Calculated properties

Compound, Space group, Functional, Shear elastic modulus [GPa], Modulus of elasticity in tension [GPa], measured
Ti8SnSi7, P-1, r²SCAN, 91, 227, -
Zr6Cu16Al7, Fm-3m, r²SCAN, 85, 213, -
nickel beryllium phosphide NiBeP, Pnma, r²SCAN, 66, 172, -
Sr2AlGe3, Pnma, PBEsol, 29, 72, -
Ir3Ge4, Pnma, r²SCAN, 79, 208, -
ZrNbC, Pnma, r²SCAN, 110, 275, -
vanadium germanide V11Ge8, Pnma, r²SCAN, 101, 241, -
Ni2FeSbO6, R3, r2SCAN+U, 93, 241, -
Cu2ZnSiTeSe3, P1, r2SCAN+rVV10, 30, 80, -
InSn4Bi, C2/m, r²SCAN, 7, 19, -
Sc8Ti9InB36, R-3m, r²SCAN, 225, 503, -
zircon-type ZrSiO4, -, r²SCAN, 106, 276, "shear modulus 109 GPa (zircon, single crystal, 298 K, isotropic average, nonmetamict), Young's modulus 207 GPa (zircon, ceramic, sintered, 5-15% porosity)"
zirconium boride Zr2B, P-6m2, r²SCAN, 68, 173, -
spinel cobalt(II) chromite, Fd-3m, r2SCAN+U, 83, 217, -
defect chalcopyrite ZnGa2Te4, I-4, r2SCAN+rVV10, 23, 58, -
yttrium silver nitride Y3AgN, Pnma, r²SCAN, 44, 114, -